{"formula": "Mo1 S1 Se1", "sg": "P2_1/m", "case": "on the lattice of ZrSSe", "xc": "rVV10", "minimum optical phonon frequency ω_min at the Γ point (imaginary modes negative) [cm-1]": 70.84}